First-principles data

- C10H13NO (space group P21): r2SCAN+rVV10 mean atomic volume 8.9 Å3/atom
- Ta2Ni3Pt4 (space group C2/m): r²SCAN N(EF) including spin-orbit coupling 0.61 per eV per atom, atomisation energy per atom including spin-orbit effects 6.05 eV atom⁻¹
- Ba2Ni(PO4)2 (space group P21/c): r2SCAN+U Bader partial charge averaged over Ba sites 1.68 e, Bader partial charge averaged over Ni sites 1.41 e, Bader partial charge averaged over P sites 3.86 e, Bader partial charge averaged over O sites -1.56 e
- Cs2NiVS4 (space group C2/c): r2SCAN+rVV10 shifted to the HSE06 gap n(0) 2.22, ε∞ 4.94, refractive index at 589 nm 2.51, static electronic birefringence 0.397, double refraction for 589 nm light 0.478, threshold energy for direct absorption of 1 per micrometer 2.12 eV
- Sc2C (space group P-3m1): r²SCAN ε1 at 633 nm 4.4, imaginary part of the dielectric function at 633 nm 8.4
- Y4ZrP5 (space group I4/mmm): r²SCAN formation energy -1.78 eV atom⁻¹
- NaAgZrCl6 (space group P-31c): r2SCAN+rVV10 mean atomic volume 25.2 Å3/atom
- Ca2Ni6BP (space group R-3m): r²SCAN ε2^inter(0.5 eV) 95, ε2^inter(0.75 eV) 53, ε2^inter(1 eV) 40, ε2^inter(1.25 eV) 29, ε2^inter(1.5 eV) 19, ε2^inter(2 eV) 14